First-principles data

We ran r²SCAN+rVV10 on the band of the umbrella of CH3 bonded to Si (2 modes per cell) at the reacting site after the step O-H* + O-SiMe2(NMe2)* → (O)2SiMe2* + HNMe2 (earlier: SiMe2(NMe2)2 binds at O-H and loses NMe2 as HNMe2) on amorphous SiO2 with 4.1 OH per nm² (1.5 nm² cell) (remark: such values missed their lab check in r2SCAN+rVV10; one small patch, and a learned potential made the glass; the product may have lower forms) and found that its harmonic wavenumber of the lowest mode in the band is 1275 1/cm, its ν̃_harm of the band's highest-wavenumber component is 1285 1/cm, its ω_harm for an E-field along the surface normal is 1284 1/cm and its IR frequency in the harmonic approximation, with the E-field along the surface is 1276 1/cm.

We ran transition-state theory on optB88-vdW//r²SCAN+rVV10 on the reaction HfCp2Cl2 → Hf(C5H5)2Cl* + Cl* (HfCp2Cl2 = dichlorobis(cyclopentadienyl)hafnium) on clean TiN(100) (supercell area 1.16 nm², p_gas = 10 Pa) (remark: r2SCAN+rVV10 missed its lab check on sticking probabilities; the product can fall back, so it assumes a further step that takes 1 s) and found that its log10 of the net turnover frequency in s⁻¹ at 150 °C, neglecting competing reactions is -3.5, its log10 of the net turnover frequency in s⁻¹ at 250 °C, neglecting competing reactions is -4.8, its log10 of the net turnover frequency in s⁻¹ at 350 °C, neglecting competing reactions is -6.2 and its log10 of the net turnover frequency in s⁻¹ at 450 °C, neglecting competing reactions is -7.2.

When cubic LiPdIn2 [Fm-3m] (r2SCAN-relaxed structure) is calculated with hybrid DFT (HSE06), the product of bulk resistivity and electron mean free path, ρ₀λ, for constant mean free path is 12.3 ×10⁻¹⁶ Ω m².

When La-substituted polar orthorhombic Hf0.5Zr0.5O2 with La on 18.8% of cation sites and 4.69% of the O sites vacant to compensate it (stress-free, Hf13Zr13La6O61 SQS supercell, one configuration) is calculated with hybrid DFT (HSE06) (remark: not checked against measurements; the polar phase is strongly distorted), the B_VRH is 180 GPa and the Hill average of the shear modulus, μH is 81 GPa.

We ran r²SCAN on HSE06 geometries on Au on Zn's site in wurtzite ZnO [P63mc] (charge 0, spin 1/2, about Cs symmetry, nucleus: Zn with 4 O at 1.95 to 2.02 Å, 2.97 Å from the atom with the most spin, mean of 2 alike) and found that its ⁶⁷Zn quadrupolar coupling constant CQ is 9.76 MHz and its atomic spin population (Voronoi partitioning) is 0.008 electrons.

When the reaction MoCl5 → MoCl5* (between the inhibitors) at a full inhibitor layer of hexanethiol (bound by HexSH → C6H13S* + ½ H2; 6.1 per nm²), less one molecule per cell, on clean (110) surface of tungsten (surface cell area 1.48 nm²) is calculated with rev-vdW-DF2//r²SCAN+rVV10 (remark: not checked against measurements; the inhibitors move aside, over an unknown barrier; the reference layer relaxed to a lower form; the top may be a constrained point on the way into the layer), the transition-state energy referenced to the reactants at infinite separation is -0.04 eV.

When an O atom (bonded to 2 In and 1 Ga at 1.90 to 2.17 Å) in amorphous InGaZnO4 (defect-free, quenched sample 1) is calculated with r²SCAN with semicore states (remark: such values missed their lab check; a learned potential made the glass), the ¹⁷O C_Q is 5.20 MHz.

We ran r²SCAN+rVV10 on a zero-bias MIM junction of FE Hf0.5Zr0.5O2(001) (Pca2_1) with Ag(111) on both sides (tFE = 8 cation layers, ordered cations, fcc-Ag strained to the FE lattice, abrupt monodomain model, P vs. cubic fluorite, layer 1 at the interface P points away from) (remark: not checked against measurements) and found that its local cation–anion polar displacement normal to the interface at cation plane 2 is 0.31 Å, its local cation–anion polar displacement normal to the interface at cation plane 3 is 0.32 Å, its local cation–anion polar displacement normal to the interface at cation plane 4 is 0.32 Å, its local cation–anion polar displacement normal to the interface at cation plane 5 is 0.32 Å, its local cation–anion polar displacement normal to the interface at cation plane 6 is 0.33 Å and its local cation–anion polar displacement normal to the interface at cation plane 7 is 0.36 Å.

When bismuth replacing silicon at the Frank partial dislocation bordering an inserted extra plane in cubic elemental silicon (Si) [Fd-3m] (Burgers vector 1/3⟨111⟩, line along ⟨110⟩, fault plane (111), core structure: 5/7 ring, with every atom fourfold, one defect per 15.4 Å of line) is calculated with DFT (r2SCAN), the shortest interatomic distance to Bi at the core in charge state +1 is 2.66 Å, the Loewdin partial charge of the bismuth atom at the dislocation core, for overall defect charge +1 is 0.25 e, the separation between the most favourable binding site and the centre of the dislocation core in charge state +1 is 3.6 Å and the excess Voronoi cell volume in the defect-free core at its preferred segregation site (charge state +1) is 10.2 %.

When the aqueous equilibrium [Pd(H2O)4]²⁺ + Cl⁻ ⇌ [PdCl(H2O)3]⁺ + H2O is calculated with ωB97M-V/SMD//B3LYP-D4 with no outer waters (remark: this method missed its lab check; the method's mean absolute error on like measurements is 8.1 log units), the decadic logarithm of the complexation constant at 25 °C is 16.5 and the standard Gibbs energy of reaction (ΔrG°) at 25 °C is -94.3 kJ/mol.

We ran harmonic transition-state theory on RPBE//rev-vdW-DF2 on the reaction RhCp(CO)2* + O* → RhCp(CO)* + CO2* on Rh(111) (remark: a lower path, on which other bonds change too, may exist) and found that its common logarithm of the rate constant of the forward reaction in s⁻¹ per site, at 200 °C and unit coverages is -2.5, its common logarithm of the rate constant of the forward reaction in s⁻¹ per site, at 300 °C and unit coverages is 0.2, its common logarithm of the rate constant of the forward reaction in s⁻¹ per site, at 400 °C and unit coverages is 2.1 and its log10 of the reverse reaction rate per site in s⁻¹ at unit coverages and 300 °C is 1.5.

When Mo on Al's site in alpha-Al2O3 [R-3c] (neutral, 3 unpaired electrons, 1e20 defects/cm³) is calculated with r²SCAN + T-matrix and Boltzmann transport (remark: this method missed its lab check; leaves out scattering by the defect's spin or reorientation), the in-plane (⊥ c) lattice thermal conductivity at 300 K is 30.3 W m-1 K-1 and the phonon thermal conductivity parallel to the c-axis at T = 300 K is 30.9 W m-1 K-1.

We ran DFT (r2SCAN) on silicon replacing boron in zinc-blende boron monophosphide (q = +1) and found that its Si off-site displacement Δr is 0.00 Å.

When selenium replacing arsenic in zinc-blende aluminium arsenide [F-43m] (optimal growth conditions for doping, Se at -1.68 eV and As at -1.25 eV on a chemical-potential scale where the pure elements are 0) is calculated with r²SCAN with HSE06 band edges (remark: not checked against measurements), the defect formation energy of the +1 charge state for EF at the valence band edge is -0.98 eV, the defect formation energy of the -1 charge state for EF at the valence band edge is 3.50 eV and the defect formation enthalpy with the Fermi energy at midgap is 0.06 eV.

We ran DFT (PBEsol) on Y-doped ferroelectric HfO2 (Pca21, 12.5% cation substitution, 3.12% of O sites vacant for charge compensation) with dopants filling adjacent (001) cation planes one after another (Hf28Y4O62 cell at its equilibrium lattice parameters) (remark: not checked against measurements; a more distorted form of the stress-free polar phase is lower) and found that its direction-averaged optical permittivity is 4.99.

When the band of the Si-H stretch of SiH bonded to two Ge (one mode per cell) at the reacting site after the step Cl* + H* → HCl(g) (with both atoms from the first of two neighbouring top atoms that aren't dimerised (SiH-Cl and SiH-H); each site atom also has an outer H) on otherwise H-covered Ge(001)-2×1, with its top layer of Si (2.6 nm² cell) is calculated with r²SCAN+rVV10 (remark: the product may have lower forms), the harmonic frequency is 2165 1/cm, the fundamental frequency in the Morse oscillator model is 2084 1/cm and the vibrational wavenumber in the harmonic approximation with hydrogen exchanged for deuterium is 1558 1/cm.

When a C atom (bonded to 2 H, and to 3 Ru of the surface) of intact adsorbed CH2 on Ru(0001), with a quarter layer of O in hcp hollows (2×2) (coverage 0.99 per nm²) is calculated with r²SCAN ΔSCF on r²SCAN+rVV10 geometries (remark: not checked against measurements), the shift in C 1s core ionisation energy (binding energy plus adsorbate-free surface work function) relative to carbon attached to 4 H in CH4 gas is -2.17 eV, the C 1s binding-energy shift excluding final-state relaxation, with the pre-adsorption surface work function added (reference: C bonded to 4 H in gas-phase CH4) is 2.68 eV and the screening contribution to the C 1s binding energy shift with respect to C bound to 4 H in gaseous CH4, with the work function of the adsorbate-free surface added is -4.85 eV.

We ran harmonic transition-state theory on optB88-vdW//rev-vdW-DF2 on the elementary step AlH2* + * → AlH* + H* on Mo(110) (remark: the same calculation in rev-vdW-DF2 missed its lab check on barriers; no saddle, as the path falls straight to the products) and found that its log₁₀ of the forward rate constant kf (s⁻¹) at 200 °C is 13.0, its log₁₀ of the forward rate constant kf (s⁻¹) at 300 °C is 12.9, its log₁₀ of the forward rate constant kf (s⁻¹) at 400 °C is 12.9 and its log10 of the reverse reaction rate per site in s⁻¹ at unit coverages and 300 °C is 11.7.

We ran r²SCAN+rVV10 on monolayer MoS2, after adsorbing 1.4 F per nm² (1.40 nm² cell) and found that its q_S from Bader analysis before modification, averaged over surface S that will bond to 2 added F is -0.66 e, its ⟨q_Bader⟩ after modification, surface S coordinated by 2 added F is 0.47 e, its average backbond length to Mo before the modification for surface S bound to 2 of the added F (intact backbonds only) is 2.403 Å and its mean interatomic distance along intact S–Mo back bonds in the modified surface, for surface S binding 2 added F is 2.423 Å.

When a zero-bias MIM junction of FE Hf0.5Zr0.5O2(111) (Pca2_1) with Ru(0001) on both sides (6 cation planes thick, ordered alloy, hcp Ru strained to fit the film, abrupt single-domain model, polarization counted from cubic fluorite, with Al in place of all the outermost cations and 1/2 O removed for each outermost cation at its top interface, polarized toward the top interface) is calculated with PBEsol on r²SCAN+rVV10 geometries (remark: the same calculation in HSE06 missed its lab check), the electron injection barrier at the electrode from which the polarization points away is 1.54 eV, the n-type Schottky barrier with polarisation pointing towards the interface is 1.57 eV, the hole injection barrier at the electrode from which the polarization points away is 2.51 eV and the hole Schottky barrier height with polarization pointing toward the interface is 2.48 eV.

We ran HSE06 ΔSCF on r²SCAN+rVV10 geometries on a surface Al atom (bonded to 3 N, and to F of the adsorbate; 1.9 Å below the adsorbate-free surface's top heavy atom) beside reacted HF (split into F (on Al) and H (on N)) on (0001) face of AlN with three quarters of its outermost aluminum atoms bound to NH2 and the remainder to NH3 (adsorbed at an areal density of 1.00/nm²) (remark: its lab check passed, but had no case like this; the slab has an unscreened polarization field; the slab's own field lowers the top's lines by roughly 0.55 eV against the substrate's; other products may be lower) and found that its Al 2p3/2 BE shift from the substrate signal is 0.04 eV.

When gaseous GaH2Et (name: ethyldihydridogallium) is calculated with B2GP-PLYP-D3(BJ)//ωB97X-D3(BJ), the VIE is 9.77 eV.

We ran DFT (PBEsol) on the fcc Ir(111) / L12 Al3Sc(111) junction (listed bottom to top, common cell with 13:3 surface unit cells, peak strain 1.1%, successive crystals' close-packed directions rotated 16°) (remark: the same calculation in r2SCAN missed its lab check; an idealized interface) and found that its work of adhesion between lower iridium and upper Al3Sc is 4.39 J m⁻².

When L12 Al3Lu (r2SCAN-relaxed structure) is calculated with hybrid DFT (HSE06), the product of bulk resistivity and electron mean free path, ρ₀λ, for constant mean free path is 13.2 ×10⁻¹⁶ Ω m².